According to rev-vdW-DF2//r²SCAN+rVV10, the etch step (*O)2SiF2 + HF(g) + H2O(g) → (*O)SiF3 + *OH + H2O(g) (HF breaking the Si-O back bond, with H2O as the proton's relay; once the site has reacted with 1 HF) on α-cristobalite SiO2(101) with 4.9 NH2 per nm² (1.63 nm² cell) (remark: r2SCAN+rVV10 missed its lab check on barriers; the surface is metastable, as it has a lower form) has a ΔE‡ relative to the adsorbed reactants of 1.24 eV, an E<sub>TS</sub> (relative to separated reactants) of -0.03 eV and a reverse barrier height measured from the adsorbed product state of 0.76 eV.